DFT results

compound & space group & system & theory & remark & result \\
\hline
monoclinic HfO$_{2}$ & P2$_{1}$/c, monoclinic & Y$_{Hf}$–H$_{i}$ center, total magnetic moment 0 μB for q = 0 and 1 μB for q = -1 & r2SCAN + one-dimensional multiphonon theory with HSE06 coupling & one charge is never the lowest (negative U); one charge would lose its carrier to a band; from an extrapolated curve; such values missed their lab check badly, and real capture can be far faster & direct multiphonon capture cross-section at 300 K (electron capture at charge 0) 4.1e-18 cm² \\
AlN & - & Be$_{Al}$–V$_{N}$ center, total magnetic moment 1 μB for q = +1 and 0 μB for q = 0 & r2SCAN + one-dimensional multiphonon theory with HSE06 coupling & from an extrapolated curve; such values missed their lab check badly, and real capture can be far faster & direct multiphonon capture cross-section at 300 K (hole capture at charge 0) 3e-16 cm² \\
rutile O$_{2}$Ti & P4$_{2}$/mnm, tetragonal & point defect Tc$_{Ti}$, total magnetic moment 2 μB for q = +1 and 3 μB for q = 0 & DD-r2SCAN + one-dimensional multiphonon theory with HSE06 coupling & depends on the cell's size; from an extrapolated curve; other routes probably dominate; such values missed their lab check badly, and real capture can be far faster & direct multiphonon capture cross-section at 300 K (electron capture at charge +1) 3.7e-21 cm² \\
rutile O$_{2}$Sn & P4$_{2}$/mnm, tetragonal & point defect Mg$_{Sn}$, total magnetic moment 1 μB for q = -1 and 0 μB for q = -2 & HSE06 + one-dimensional multiphonon theory & the carrier moves to other atoms on the way, and a lower barrier may exist; near or past the s-wave limit, so it only shows fast capture; such values missed their lab check badly, and real capture can be far faster & direct multiphonon capture cross-section at 300 K (hole capture at charge -2) 3.1e-13 cm²; direct multiphonon capture cross-section at 150 K (hole capture at charge -2) 5.3e-13 cm²; direct multiphonon capture cross-section at 450 K (hole capture at charge -2) 2.6e-13 cm²; direct multiphonon capture coefficient at 300 K (hole capture at charge -2) 3e-06 cm³/s; activation energy of the capture cross-section near 300 K (hole capture at charge -2) -0.01 eV \\
alpha-Al2O3 & R-3c & Pt on Al's site, net spin 0 μB at charge +1 and 1 μB at charge 0 & r2SCAN + one-dimensional multiphonon theory with HSE06 coupling & the carrier changes its orbital on the way; from an extrapolated curve; other routes probably dominate; such values missed their lab check badly, and real capture can be far faster & direct multiphonon capture cross-section at 300 K (electron capture at charge +1) 2.6e-19 cm² \\
TeZn & - & point defect V$_{Zn}$, total magnetic moment 0 μB for q = 0 and 1 μB for q = -1 & r2SCAN + one-dimensional multiphonon theory with HSE06 coupling & the spin is unsure; one vibration describes it poorly; one charge would lose its carrier to a band; other routes probably dominate; such values missed their lab check badly, and real capture can be far faster & direct multiphonon capture cross-section at 300 K (electron capture at charge 0) 1e-18 cm² \\
monoclinic O$_{2}$Zr & P2$_{1}$/c, monoclinic & point defect Sc$_{Zr}$, total magnetic moment 1 μB for q = 0 and 0 μB for q = -1 & HSE06 + one-dimensional multiphonon theory & the same atoms are lower as another defect; the carrier changes its orbital on the way; the host also self-traps holes; from an extrapolated curve; near or past the s-wave limit, so it only shows fast capture; such values missed their lab check badly, and real capture can be far faster & direct multiphonon capture cross-section at 300 K (hole capture at charge -1) 2.6e-13 cm²; direct multiphonon capture cross-section at 150 K (hole capture at charge -1) 3.6e-13 cm²; direct multiphonon capture cross-section at 450 K (hole capture at charge -1) 2.2e-13 cm²; direct multiphonon capture coefficient at 300 K (hole capture at charge -1) 1.7e-06 cm³/s; activation energy of the capture cross-section near 300 K (hole capture at charge -1) -0.01 eV \\
beta-N$_{4}$Si$_{3}$ & - & C$_{N}$–V$_{N}$ center, on N bonded to 3 Si at 1.73 Å on average and N bonded to 3 Si at 1.74 Å on average, magnetization 0 μB per cell at charge +2 and 1 μB per cell at charge +1, not the lowest-energy form at charge +1 & DD-r2SCAN + one-dimensional multiphonon theory with HSE06 coupling & one charge is never the lowest (negative U); such values missed their lab check badly, and real capture can be far faster & direct multiphonon capture cross-section at 300 K (hole capture at charge +1) 4.1e-18 cm² \\
bixbyite In$_{2}$O$_{3}$ & - & Ti$_{In}$–V$_{In}$ center, on In bonded to 6 O at 2.18 Å on average and In bonded to 6 O at 2.19 Å on average, magnetization 1 μB per cell at charge -1 and 0 μB per cell at charge -2, not the lowest-energy form at charge -1 & DD-r2SCAN + one-dimensional multiphonon theory with HSE06 coupling & one charge is never the lowest (negative U); such values missed their lab check badly, and real capture can be far faster & direct multiphonon capture cross-section at 300 K (electron capture at charge -1) 1.7e-17 cm² \\
Si & - & Pt$_{Si}$–Sb$_{Si}$ center, total magnetic moment 0 μB for q = +1 and 1 μB for q = 0 & DD-r2SCAN + one-dimensional multiphonon theory with HSE06 coupling & from an extrapolated curve; other routes probably dominate; such values missed their lab check badly, and real capture can be far faster & direct multiphonon capture cross-section at 300 K (electron capture at charge +1) 7.4e-21 cm²; direct multiphonon capture cross-section at 300 K (hole capture at charge 0) 6.8e-18 cm² \\
monoclinic GaInO$_{4}$Zn & P2/m, monoclinic & Li$_{Zn}$–Sn$_{Ga}$ center, cation-ordered structure, total magnetic moment 1 μB for q = +1 and 0 μB for q = 0 & HSE06 + one-dimensional multiphonon theory & the carrier changes its orbital on the way; other routes probably dominate; such values missed their lab check badly, and real capture can be far faster & direct multiphonon capture cross-section at 300 K (electron capture at charge +1) 1.9e-22 cm²; direct multiphonon capture cross-section at 150 K (electron capture at charge +1) 7.4e-24 cm²; direct multiphonon capture cross-section at 450 K (electron capture at charge +1) 2.4e-21 cm²; direct multiphonon capture coefficient at 300 K (electron capture at charge +1) 4.5e-15 cm³/s; activation energy of the capture cross-section near 300 K (electron capture at charge +1) 0.16 eV \\
wurtzite ZnO & P63mc & In on Zn's site next to a vacancy of O, net spin 0 μB at charge +3 and 1 μB at charge +2, in a metastable form at charge +2 & DD-r2SCAN + one-dimensional multiphonon theory with HSE06 coupling & one charge is never the lowest (negative U); the pair isn't bound at some charges; one vibration describes it poorly; from an extrapolated curve; such values missed their lab check badly, and real capture can be far faster & direct multiphonon capture cross-section at 300 K (electron capture at charge +3) 4.8e-14 cm² \\
CdTe & - & point defect Ge$_{Cd}$, total magnetic moment 0 μB for q = +2 and 1 μB for q = +1 & HSE06 + one-dimensional multiphonon theory & other routes probably dominate; depends on where the coupling is taken; such values missed their lab check badly, and real capture can be far faster & direct multiphonon capture cross-section at 300 K (hole capture at charge +1) 1e-19 cm²; direct multiphonon capture cross-section at 150 K (hole capture at charge +1) 2.8e-20 cm²; direct multiphonon capture cross-section at 450 K (hole capture at charge +1) 1.6e-19 cm²; direct multiphonon capture coefficient at 300 K (hole capture at charge +1) 1.3e-12 cm³/s; activation energy of the capture cross-section near 300 K (hole capture at charge +1) 0.04 eV \\
MgO & - & point defect C$_{O}$, total magnetic moment 0 μB for q = +4 and 1 μB for q = +3 & HSE06 + one-dimensional multiphonon theory & it has rearranged away from the named sites; one charge is never the lowest (negative U); an unsure charge correction; the carrier changes its orbital on the way; from an extrapolated curve; near or past the s-wave limit, so it only shows fast capture; such values missed their lab check badly, and real capture can be far faster & direct multiphonon capture cross-section at 300 K (electron capture at charge +4) 3e-12 cm²; direct multiphonon capture cross-section at 150 K (electron capture at charge +4) 6.4e-12 cm²; direct multiphonon capture cross-section at 450 K (electron capture at charge +4) 1.8e-12 cm²; direct multiphonon capture coefficient at 300 K (electron capture at charge +4) 5.9e-05 cm³/s; activation energy of the capture cross-section near 300 K (electron capture at charge +4) -0.03 eV \\
tetragonal HfO$_{4}$Si & I4$_{1}$/amd, tetragonal & point defect Sb$_{Hf}$, total magnetic moment 0 μB for q = +1 and 1 μB for q = 0 & r2SCAN + one-dimensional multiphonon theory with HSE06 coupling & one charge is never the lowest (negative U); from an extrapolated curve; other routes probably dominate; such values missed their lab check badly, and real capture can be far faster & direct multiphonon capture cross-section at 300 K (electron capture at charge +1) 9.8e-22 cm² \\
zinc-blende GeSi & - & point defect Cu$_{Si}$, ordered alloy, total magnetic moment 1 μB for q = 0 and 0 μB for q = -1 & HISS + one-dimensional multiphonon theory with HSE06 coupling & the spin is unsure; a lower electronic state was found; the carrier changes its orbital on the way; from an extrapolated curve; other routes probably dominate; such values missed their lab check badly, and real capture can be far faster & direct multiphonon capture cross-section at 300 K (hole capture at charge -1) 4e-17 cm² \\